Simulation summary

- C8H6N2O2S4 (P-1), at 1.5 gigapascals: vdW-DF-cx calculated energy band gap 0.9 eV
- TiNbCo2Si4 (P-4m2): DFT-HSE06 calculated energy band gap 0.0 eV
- Cs2CaCu2S4 (C2/m): DFT (LDA) calculated energy band gap 0.0 eV
- MgMoSe4 (P2/c): DFT-HSE06 calculated energy band gap 0.0 eV